Computed values

crystal & space group & functional & magnetic polarization J [T] & spin polarization at E$_F$ [%] \\
\hline
NiRh4 & R-3m & r2SCAN & 0.21 & -19 \\
ZrNiRh$_2$ & P4/mmm, No. 123 & r2SCAN & 0.20 & -12 \\
Ba$_3$SrAs$_3$ & P2$_1$3, No. 198 & r2SCAN+rVV10 & 0.010 & -10 \\
LiGdPt$_4$ & F$\bar{4}$3m, No. 216 & r2SCAN & 0.79 & 14 \\